triclinic Tl4H4Te3Se (space group P1) by r2SCAN+D3(BJ) (remark: doubtful: the cell and its end members may not have kept one structure) → energy of mixing ΔE_mix (reference states: TlHSe and TlHTe, both in space group P-1) 3.527 meV atom⁻¹
triclinic Tl2H2TeSe (space group P-1) by PBEsol+D3(BJ) (remark: doubtful: it includes the strain energy of another functional's geometry) → energy of mixing ΔE_mix (reference states: TlHSe and TlHTe, both in space group P-1) 4.611 meV atom⁻¹